DFT results

Within rev-vdW-DF2, adsorbed Al(C₂H₅)₃ on iPr-amd-precovered (0.6 nm⁻²) Al/Ni-terminated NiAl(110) (1.64 nm² cell, iPr-amd: N,N'-diisopropylacetamidinate) is found to have a d(Al_ads–Ni_surf), shortest of 2.61 Å, a minimum Al(ads)-Al(surf) bond distance of 2.73 Å, a d(C_ads–Al_surf), shortest of 2.21 Å, a longest Al–C bond in the adsorbed species of 2.27 Å and a r_max(C–C), adsorbate-internal bonds of 1.54 Å.